Q: What does DFT-PBEsol give for Ni2CuAl (I4/mmm)?
A: The electrical resistivity at 300 K is 4 μΩ·cm.

Q: What does DFT-r2SCAN give for Ti4Si2CN (P-3m1, No. 164)?
A: The electrical resistivity at 300 K is 16 μΩ·cm.

Task: estimate the DFT-PBEsol result for LaAuZn2Al (Imm2).
Answer: electrical resistivity at 300 K 33 μΩ·cm

Task: estimate the DFT-r2SCAN result for Sr2In (I4/mmm, No. 139).
Answer: electrical resistivity at 300 K 34 μΩ·cm

Q: What does DFT-PBEsol give for SrCa2Zn2Ga2 (R-3m)?
A: The electrical resistivity at 300 K is 45 μΩ·cm.

Q: What does DFT-r2SCAN give for MoVRuC (P-3m1)?
A: The electrical resistivity at 300 K is 42 μΩ·cm.

Q: What does DFT-PBEsol give for Ta4Mo (C2/m, No. 12)?
A: The electrical resistivity at 300 K is 16 μΩ·cm.

Task: estimate the DFT-r2SCAN result for Ti4AlSiN2 (P-6m2).
Answer: electrical resistivity at 300 K 26 μΩ·cm